{"formula": "Ca4RhAg3", "sg": "R-3m", "xc": "DFT-PBEsol", "density of states within about 0.4 eV of the Fermi level [states/eV per atom]": 0.498}
{"formula": "cubic Co7Hf4Ge6", "sg": "Im-3m, #229", "case": "Cd replacing Ge, 8.33% Cd-doped", "xc": "hybrid DFT (HSE06)", "density of states within about 0.4 eV of the Fermi level [states/eV per atom]": 0.110}
{"formula": "monoclinic Sn2Si5C", "sg": "Pm, #6", "case": "B replacing C, 1-in-4 replacement", "xc": "hybrid DFT (HSE06)", "density of states within about 0.4 eV of the Fermi level [states/eV per atom]": 0.126}
{"formula": "D022 VPt3", "sg": "I4/mmm", "xc": "r2SCAN-L", "density of states within about 0.4 eV of the Fermi level [states/eV per atom]": 0.906, "spin polarisation near the Fermi level [%]": 33.05, "largest spin moment on one atom [μB]": 1.024, "experiment": "VPt3 (phase not stated): ordered moment 1 μB (for V, 1.7 K, atomically ordered)"}
{"formula": "tetragonal Al3CuNi4", "sg": "P4/mmm, #123", "case": "neutral Ni-on-Cu antisite, calculated in a cell of 32 atoms", "xc": "HISS", "density of states within about 0.4 eV of the Fermi level [states/eV per atom]": 0.302}
{"formula": "tetragonal Nb2Ti3", "sg": "I4/mmm, #139", "case": "neutral vacancy on the Ti sublattice (next to 5 Nb and 5 Ti), calculated in a cell of 25 atoms", "xc": "DFT-PBEsol", "density of states within about 0.4 eV of the Fermi level [states/eV per atom]": 1.373}
{"formula": "CaPt7Sb2P2", "sg": "I4/mmm", "xc": "mBEEF", "remark": "doubtful: the average over energy may be far from the value at the Fermi level itself, and can even change the other way", "density of states within about 0.4 eV of the Fermi level [states/eV per atom]": 0.349}
{"formula": "tetragonal GaRh2YSi", "sg": "P4/nmm, #129", "case": "neutral interstitial Ga, calculated in a cell of 30 atoms", "xc": "DFT-PBEsol", "density of states within about 0.4 eV of the Fermi level [states/eV per atom]": 0.406}
{"formula": "YIn3N4", "sg": "Pm-3m", "xc": "DFT (LDA)", "density of states within about 0.4 eV of the Fermi level [states/eV per atom]": 0.248}
{"formula": "monoclinic Al2B4N5As", "sg": "Cm, #8", "case": "neutral vacancy on the Al sublattice (site 1 of 2), calculated in a cell of 24 atoms", "xc": "DFT-PBEsol", "density of states within about 0.4 eV of the Fermi level [states/eV per atom]": 0.144}
{"formula": "monoclinic Nb2Zr4C3N3", "sg": "C2/m, #12", "case": "neutral C-on-N antisite (site 1 of 2), calculated in a cell of 36 atoms", "xc": "DFT (r2SCAN)", "density of states within about 0.4 eV of the Fermi level [states/eV per atom]": 0.262}
{"formula": "hexagonal TaHfB4", "sg": "P6/mmm, #191", "case": "neutral Ta-on-Hf antisite, calculated in a cell of 54 atoms", "xc": "hybrid DFT (HSE06)", "density of states within about 0.4 eV of the Fermi level [states/eV per atom]": 0.213}
{"formula": "trigonal AuSrSi", "sg": "P-3m1, #164", "case": "Ba replacing Sr, 1-in-18 replacement", "xc": "optB88-vdW", "density of states within about 0.4 eV of the Fermi level [states/eV per atom]": 0.630}
{"formula": "trigonal Nb4Ta3CN6", "sg": "P3m1, #156", "case": "As replacing N (site 1 of 6), 16.7% As-doped", "xc": "DFT (r2SCAN)", "density of states within about 0.4 eV of the Fermi level [states/eV per atom]": 0.272}
{"formula": "L12 Ni3Mn", "sg": "Pm-3m, #221", "case": "Ir replacing Ni, 1-in-24 replacement", "xc": "r2SCAN+rVV10", "density of states within about 0.4 eV of the Fermi level [states/eV per atom]": 0.688, "spin polarisation near the Fermi level [%]": -15.55, "net spin moment of the cell [μB]": 43.31, "largest spin moment on one atom [μB]": 3.599}
{"formula": "hexagonal Zr5HfN6", "sg": "P-6m2, #187", "case": "Pb replacing Zr (site 1 of 3), 1-in-20 replacement", "xc": "HSE12", "density of states within about 0.4 eV of the Fermi level [states/eV per atom]": 0.192}